When a neutral Ca-on-Ba antisite in BaCa3Pd in Pm-3m, #221 (35-atom cell) is calculated with r2SCAN+SOC, the N(E) within ~0.4 eV of EF is 0.815 states/eV per atom.
When P substituting for O (next to 4 Cu) in Ag2Cu2O3 in Fddd (1 in 12) is calculated with BEEF-vdW, the N(E) within ~0.4 eV of EF is 0.311 states/eV per atom, the spin polarisation of the electronic states near the Fermi level is 0.61 %, the total magnetization of the cell is 0.878 Bohr magnetons and the highest spin moment of any atom is 0.124 Bohr magnetons.
When Ti4Mo2Si5 in C2/c is calculated with DFT-HSE06, the N(E) within ~0.4 eV of EF is 0.311 states/eV per atom.
We ran DFT-r2SCAN on the neutral Pd self-interstitial in La5Pd2Ga in Fmmm, #69 (32-atom cell) and found that its N(E) within ~0.4 eV of EF is 0.959 states/eV per atom.
When Ag4Sn in I4/m, #87 is calculated with SCAN+rVV10, the N(E) within ~0.4 eV of EF is 0.287 states/eV per atom.
We ran AM05 on Ti4Co in I4/m, #87 and found that its N(E) within ~0.4 eV of EF is 1.368 states/eV per atom.
When a C atom occupying a N lattice site (next to 3 Mo and 3 W) in TaW2MoN4 in P-6m2, #187 (1 in 16) is calculated with DFT-HSE06, the N(E) within ~0.4 eV of EF is 0.244 states/eV per atom.
We ran DFT-PBEsol on the neutral He interstitial in Ta4NiAl in P4/mcc, #124 (24-atom cell) and found that its N(E) within ~0.4 eV of EF is 0.717 states/eV per atom.
When a neutral P-on-Se antisite (site 1 of 2) in Y8PSe4S3 in R-3m (32-atom cell) is calculated with HSEsol, the N(E) within ~0.4 eV of EF is 0.329 states/eV per atom.
We ran DFT-PBEsol on Nb5MoPt2 in P-4m2, #115 and found that its N(E) within ~0.4 eV of EF is 1.089 states/eV per atom and its Mo3Pt–Nb3Pt mixing energy (Pm-3n endmembers as reference) is -0.616 meV per atom.
We ran DFT-PBEsol on an Ag atom occupying an Al lattice site (site 1 of 3) in TiAl2 in Cmmm, #65 (1 in 24) and found that its N(E) within ~0.4 eV of EF is 0.506 states/eV per atom.
We ran DFT-PBEsol on a neutral Sr-on-Pd antisite in SrHfPd2 in P4/mmm, #123 (32-atom cell) and found that its N(E) within ~0.4 eV of EF is 0.622 states/eV per atom.
When an Al atom occupying a Si lattice site (9-fold site) in ZrTaIr2Si2 in P2_1/m, #11 (1 in 8) is calculated with MS0, the N(E) within ~0.4 eV of EF is 0.483 states/eV per atom.
We ran DFT-r2SCAN on CoNiB2 in C2/m, #12 and found that its N(E) within ~0.4 eV of EF is 0.417 states/eV per atom, its polycrystalline shear modulus in the Voigt-Reuss-Hill approximation is 143.1 GPa, its modulus of elasticity (Hill average) is 370.0 GPa, its ν_VRH is 0.293, its longitudinal sound velocity vl (polycrystalline) is 8.097 km/s and its polycrystalline shear wave velocity is 4.381 km/s.
We ran DFT-HSE06 on a neutral La monovacancy in LaRuSn in C2/m, #12 (36-atom cell) and found that its N(E) within ~0.4 eV of EF is 0.429 states/eV per atom.
When Pd substituting for Ti in rock-salt TiN in Fm-3m (12.5% Pd) is calculated with DFT-PBEsol, the N(E) within ~0.4 eV of EF is 0.562 states/eV per atom.
When a neutral Zn vacancy in CaLa2Zn in P4/mmm (32-atom cell) is calculated with r2SCAN+SOC, the N(E) within ~0.4 eV of EF is 1.169 states/eV per atom.
When the neutral vanadium self-interstitial in Rb2VCl5Br in I4mm, #107 (36-atom cell) is calculated with vdW-DF-cx, the N(E) within ~0.4 eV of EF is 0.497 states/eV per atom, the spin polarisation of the electronic states near the Fermi level is 99.99 %, the total magnetization of the cell is 9 Bohr magnetons and the highest spin moment of any atom is 2.245 Bohr magnetons.
When Ca3Cu2Zn2Sb4 in P-3m1, #164 is calculated with HSE03, the N(E) within ~0.4 eV of EF is 0.042 states/eV per atom.
We ran rMS-RPBEl on W4Ag in I4/m, #87 and found that its N(E) within ~0.4 eV of EF is 0.769 states/eV per atom.
When a neutral La monovacancy in LaScNiP2 in P6_3mc, #186 (30-atom cell) is calculated with DFT-r2SCAN, the N(E) within ~0.4 eV of EF is 0.406 states/eV per atom.
When Ti4CN3 in P2/c is calculated with DFT-PBEsol, the N(E) within ~0.4 eV of EF is 0.350 states/eV per atom, the polycrystalline shear modulus in the Voigt-Reuss-Hill approximation is 204.5 GPa, the modulus of elasticity (Hill average) is 497.2 GPa, the ν_VRH is 0.215, the longitudinal sound velocity vl (polycrystalline) is 10.22 km/s and the polycrystalline shear wave velocity is 6.154 km/s.
We ran DFT-r2SCAN on a Zn atom occupying an Al lattice site in Zr3In2Al in P4/mmm, #123 (1 in 4) and found that its N(E) within ~0.4 eV of EF is 0.630 states/eV per atom.
We ran HISS on a Sn atom occupying an As lattice site in Sr5Si2As in Fmmm, #69 (1 in 4) and found that its N(E) within ~0.4 eV of EF is 0.235 states/eV per atom.